Q: What does r²SCAN+U give for K₄Na₂Fe(HF₂)₃F₆ (#3)?
A: The electrons per atom (filled shells, F 2p) is 5.7 and the band centre from the valence band top (filled shells, F 2p) is -1.91 eV.

Q: What does r²SCAN+rVV10 give for Ca2BiSb2 (P4/mbm)?
A: The electrons per atom (filled shells, Sb 5p) is 4.3 and the band centre from the Fermi level (filled shells, Sb 5p) is -1.86 eV.

Q: What does r²SCAN+rVV10 give for C16H10HgN4S4 (C2)?
A: The electrons per atom (filled shells, H 1s) is 0.7, the band centre from the valence band top (filled shells, H 1s) is -5.57 eV, the electrons per atom (filled shells, S 3p) is 3.9 and the band centre from the valence band top (filled shells, S 3p) is -3.12 eV.

Q: What does r²SCAN give for the V-Cr-Ru compound V₄Cr₃Ru₂ (#164)?
A: The electrons per atom (filled shells, V 3d) is 3.9, the band centre from the Fermi level (filled shells, V 3d) is -2.16 eV, the electrons per atom (filled shells, Cr 3d) is 5.1, the band centre from the Fermi level (filled shells, Cr 3d) is -2.21 eV, the electrons per atom (filled shells, Ru 4d) is 7.3 and the band centre from the Fermi level (filled shells, Ru 4d) is -3.52 eV.

Task: estimate the r²SCAN result for D023 HfAl₃.
Answer: electrons per atom (filled shells, Hf 5d) 3.6, band centre from the Fermi level (filled shells, Hf 5d) -2.58 eV, electrons per atom (filled shells, Al 3p) 2.1 and band centre from the Fermi level (filled shells, Al 3p) -3.92 eV

Task: estimate the r²SCAN result for HfZrCSe (#187).
Answer: electrons per atom (filled shells, Hf 5d) 2.9, electrons per atom (filled shells, Zr 4d) 3.0, band centre from the Fermi level (filled shells, Zr 4d) -3.47 eV, electrons per atom (filled shells, C 2p) 3.3, band centre from the Fermi level (filled shells, C 2p) -3.79 eV and electrons per atom (filled shells, Se 4p) 4.5

Task: estimate the r²SCAN result for YSnSi (Cmcm).
Answer: electrons per atom (filled shells, Si 3p) 2.9 and band centre from the Fermi level (filled shells, Si 3p) -2.90 eV

Task: estimate the r²SCAN result for Ti₂Fe₂Ir₂InGa (#115).
Answer: electrons per atom (filled shells, Ti 3d) 2.9, band centre from the Fermi level (filled shells, Ti 3d) -2.28 eV, electrons per atom (filled shells, Fe 3d) 6.8, band centre from the Fermi level (filled shells, Fe 3d) -2.38 eV, electrons per atom (filled shells, Ir 5d) 8.0 and band centre from the Fermi level (filled shells, Ir 5d) -3.22 eV

Task: estimate the r²SCAN+rVV10 result for RuAuSb6 (C2/m).
Answer: electrons per atom (filled shells, Sb 5p) 3.2 and band centre from the Fermi level (filled shells, Sb 5p) -3.63 eV

Q: What does r²SCAN+rVV10 give for C12H6N18ORb2 (C2/c)?
A: The electrons per atom (filled shells, Rb 4p) is 6.0, the band centre from the valence band top (filled shells, Rb 4p) is -8.30 eV, the electrons per atom (filled shells, C 2p) is 1.9, the band centre from the valence band top (filled shells, C 2p) is -5.26 eV, the electrons per atom (filled shells, O 2p) is 5.1 and the band centre from the valence band top (filled shells, O 2p) is -3.13 eV.

Task: estimate the r²SCAN+rVV10 result for FrCuCl3 (C2/c).
Answer: electrons per atom (filled shells, Cu 3d) 9.4, band centre from the valence band top (filled shells, Cu 3d) -2.21 eV, electrons per atom (filled shells, Cl 3p) 5.6 and band centre from the valence band top (filled shells, Cl 3p) -2.25 eV

Task: estimate the r²SCAN result for Lu3Pt (Pnma).
Answer: electrons per atom (filled shells, Lu 5d) 2.1, band centre from the Fermi level (filled shells, Lu 5d) -1.93 eV, electrons per atom (filled shells, Lu 4f) 14, band centre from the Fermi level (filled shells, Lu 4f) -5.11 eV, electrons per atom (filled shells, Pt 5d) 8.9 and band centre from the Fermi level (filled shells, Pt 5d) -3.98 eV

Task: estimate the r²SCAN+U result for Ba₂LuWO₆ (barium lutetium tungsten oxide) (#166).
Answer: electrons per atom (filled shells, Ba 5p) 5.9, band centre from the valence band top (filled shells, Ba 5p) -13.02 eV, electrons per atom (filled shells, Lu 5d) 1.3, band centre from the valence band top (filled shells, Lu 5d) -4.76 eV, electrons per atom (filled shells, Lu 4f) 14 and band centre from the valence band top (filled shells, Lu 4f) -3.73 eV

Q: What does r²SCAN give for Sc₂Ni₂₁B₆ (scandium nickel boride) (#225)?
A: The electrons per atom (filled shells, Sc 3d) is 2.0, the band centre from the Fermi level (filled shells, Sc 3d) is -2.68 eV, the electrons per atom (filled shells, Ni 3d) is 8.8, the band centre from the Fermi level (filled shells, Ni 3d) is -2.15 eV, the electrons per atom (filled shells, B 2p) is 2.8 and the band centre from the Fermi level (filled shells, B 2p) is -4.80 eV.

Q: What does r²SCAN give for the Hf-Pd-Bi compound HfPd₉Bi₂ (#123)?
A: The electrons per atom (filled shells, Hf 5d) is 2.7, the band centre from the Fermi level (filled shells, Hf 5d) is -3.53 eV, the electrons per atom (filled shells, Pd 4d) is 9.3, the band centre from the Fermi level (filled shells, Pd 4d) is -3.11 eV, the electrons per atom (filled shells, Bi 6s) is 1.7 and the band centre from the Fermi level (filled shells, Bi 6s) is -11.52 eV.

Q: What does r²SCAN give for Rb₂CO₃ (#14)?
A: The electrons per atom (filled shells, Rb 4p) is 6.0, the band centre from the valence band top (filled shells, Rb 4p) is -9.77 eV, the electrons per atom (filled shells, C 2p) is 1.4, the band centre from the valence band top (filled shells, C 2p) is -5.60 eV, the electrons per atom (filled shells, O 2p) is 4.9 and the band centre from the valence band top (filled shells, O 2p) is -2.78 eV.

Q: What does r²SCAN give for Ca3Pd7B2 (R-3m)?
A: The electrons per atom (filled shells, Pd 4d) is 9.3, the band centre from the Fermi level (filled shells, Pd 4d) is -3.40 eV, the electrons per atom (filled shells, B 2p) is 2.4 and the band centre from the Fermi level (filled shells, B 2p) is -4.61 eV.

Q: What does r²SCAN give for Cu6GaSi (P-6m2)?
A: The electrons per atom (filled shells, Si 3p) is 3.4 and the band centre from the Fermi level (filled shells, Si 3p) is -4.41 eV.

Q: What does r²SCAN give for KLaF4 (Pnma)?
A: The electrons per atom (filled shells, F 2p) is 5.6 and the band centre from the valence band top (filled shells, F 2p) is -1.01 eV.

Q: What does r²SCAN+U give for In₂NpO₆ (indium neptunium oxide) (#136)?
A: The electrons per atom (filled shells, Np 5f) is 3.5, the band centre from the valence band top (filled shells, Np 5f) is -1.38 eV, the electrons per atom (filled shells, O 2p) is 4.7 and the band centre from the valence band top (filled shells, O 2p) is -2.02 eV.

Task: estimate the r²SCAN result for the Mg-Hf-Rh compound Mg₅HfRh₆ (#65).
Answer: electrons per atom (filled shells, Hf 5d) 2.9, band centre from the Fermi level (filled shells, Hf 5d) -2.89 eV, electrons per atom (filled shells, Rh 4d) 8.7 and band centre from the Fermi level (filled shells, Rh 4d) -2.06 eV

Task: estimate the r²SCAN result for the Y-Pt-Ga compound YPtGa₅ (#123).
Answer: electrons per atom (filled shells, Y 4d) 2.4, band centre from the Fermi level (filled shells, Y 4d) -3.22 eV, electrons per atom (filled shells, Pt 5d) 8.9, band centre from the Fermi level (filled shells, Pt 5d) -4.68 eV, electrons per atom (filled shells, Ga 4s) 1.1 and band centre from the Fermi level (filled shells, Ga 4s) -6.73 eV

Q: What does r²SCAN+rVV10 give for C₁₂H₁₃ClO (#9)?
A: The electrons per atom (filled shells, C 2p) is 2.8, the band centre from the valence band top (filled shells, C 2p) is -5.16 eV, the electrons per atom (filled shells, H 1s) is 0.7, the band centre from the valence band top (filled shells, H 1s) is -5.59 eV, the electrons per atom (filled shells, O 2p) is 4.1 and the band centre from the valence band top (filled shells, O 2p) is -5.62 eV.

Q: What does r²SCAN give for CsS₂AtO₈ (#12)?
A: The electrons per atom (filled shells, Cs 5p) is 6.0, the band centre from the valence band top (filled shells, Cs 5p) is -5.58 eV, the electrons per atom (filled shells, S 3p) is 1.2, the band centre from the valence band top (filled shells, S 3p) is -6.21 eV, the electrons per atom (filled shells, At 6p) is 3.2 and the band centre from the valence band top (filled shells, At 6p) is -2.72 eV.